Within PBE, the neutral point defect V_{B} in cristobalite-type boron arsenate (supercell of 30 atoms) is found to have a theoretical widest gap near the Fermi level of 2.917 eV and a theoretical gap between filled and empty levels of 0.363 eV.

Ga substituting for Sn in α-PbO2-type SnO2 (Pbcn) (1 in 8) was studied in PBE, where its substitution energy equals 1.66 eV.

Within PBE+D3(BJ), a sheet of Sb2SeTe2 (R3m) (2 layers) is found to have a mean distance to the nearest neighbour of 2.952 Å, a height between the outermost atoms of 17.04 Å and a mean spacing of the layers of 9.784 Å.

The (110) surface of LiPS3 (C2/m) (5.6 Å film) was studied in PBE, where its electron affinity equals 4.34 eV.